First-principles data

Crystal; Symmetry; System; Functional; Remark; Result
cubic Pd₂P; Fm-3m; (111)-oriented surface, 16.3 Å film; HSE06; -; density of electronic states g(E) within roughly 0.2 eV on either side of the Fermi level 0.455 states/eV per atom
Zr3Nb2N5; C2/m; (100) surface, 18.4 Å film; PBEsol; -; density of electronic states g(E) within roughly 0.2 eV on either side of the Fermi level 0.363 states/eV per atom
tetragonal MnPd₄Cu₄; I4/mmm; (110)-oriented surface, 11.1 Å film; HSE06; -; "density of electronic states g(E) within roughly 0.2 eV on either side of the Fermi level 0.240 states/eV per atom; spin polarization ratio near the Fermi energy -11.18 %; largest local spin magnetic moment μ_spin 4.257 Bohr magnetons"
Ti2MoAl; -; (110) film, about 14 Å thick, with Ta for the outermost Ti; HSEsol; -; density of electronic states g(E) within roughly 0.2 eV on either side of the Fermi level 0.437 states/eV per atom
monoclinic Nb₂O₂F₃; C2/c; (001)-oriented surface, 5.4 Å film; r²SCAN+rVV10; -; density of electronic states g(E) within roughly 0.2 eV on either side of the Fermi level 0.345 states/eV per atom
monoclinic MgAu₈Al₂; C2/m; (100)-oriented surface, 13.8 Å film; WC; doubtful; density of electronic states g(E) within roughly 0.2 eV on either side of the Fermi level 0.230 states/eV per atom
SrMgAg; -; (100)-oriented film, about 9 Å thick (on the ordered crystal's own axes), with Hg for the outermost Ag; LDA (VWN); doubtful; density of electronic states g(E) within roughly 0.2 eV on either side of the Fermi level 0.813 states/eV per atom
MoPd8; I4/mmm; (100) surface, 8.2 Å film; TM; -; density of electronic states g(E) within roughly 0.2 eV on either side of the Fermi level 1.224 states/eV per atom
V7Rh; I4/mmm; (100) surface, 6.3 Å film; r²SCAN+SOC; -; density of electronic states g(E) within roughly 0.2 eV on either side of the Fermi level 1.281 states/eV per atom
monoclinic Ca₂Ni₂Ge; C2/c; (010)-oriented surface, 11.0 Å film; HSE06; -; density of electronic states g(E) within roughly 0.2 eV on either side of the Fermi level 0.422 states/eV per atom
tetragonal ordered TaW₀.₅Mo₁.₅N₂; P4mm; -; HSEsol; -; density of electronic states g(E) within roughly 0.2 eV on either side of the Fermi level 0.235 states/eV per atom
cubic TiMnRuAl; F-43m; -; r2SCAN; -; "density of electronic states g(E) within roughly 0.2 eV on either side of the Fermi level 0.921 states/eV per atom; mean Fermi speed 1.895 10⁵ m/s; spin polarization ratio near the Fermi energy -86.18 %; largest local spin magnetic moment μ_spin 2.579 Bohr magnetons"
hexagonal ThCd₂; P6/mmm; (10-11)-oriented surface, 15.9 Å film; rev-vdW-DF2; doubtful; density of electronic states g(E) within roughly 0.2 eV on either side of the Fermi level 0.750 states/eV per atom
La₂Ru₂Ga₂C; -; (100)-oriented film, about 13 Å thick (on the ordered crystal's own axes), with In for the outermost Ga; HSE06; -; density of electronic states g(E) within roughly 0.2 eV on either side of the Fermi level 0.451 states/eV per atom
tetragonal BaCuSe₂; P4/nmm; (001)-oriented surface, 9.4 Å film; rev-vdW-DF2; -; density of electronic states g(E) within roughly 0.2 eV on either side of the Fermi level 0.515 states/eV per atom
orthorhombic Hf₂Zr₂CN; Cmmm; -; r²SCAN+SOC; -; density of electronic states g(E) within roughly 0.2 eV on either side of the Fermi level 0.480 states/eV per atom